[HSE] HfZr3In2 (P-3m1): DOS near EF (about ±0.4 eV) = 0.766 states/eV per atom, isotropic shear modulus μ (Hill approximation) = 52.60 GPa, Hill-averaged Young's modulus = 135.6 GPa, highest zone-center phonon frequency of the computed cell = 211.5 cm⁻¹, enthalpy of mixing ΔH_mix from the P63/mmc end members Zr2In and Hf2In = -0.918 meV atom⁻¹, Poisson's ratio from the Hill-averaged bulk and shear moduli = 0.289
[r²SCAN] MgRhZn (Amm2), +3% biaxial strain in the (100) plane: longest Zn–X distance (X = first-shell neighbor) = 3.187 Å, strain along the (100) plane normal = -2.169 %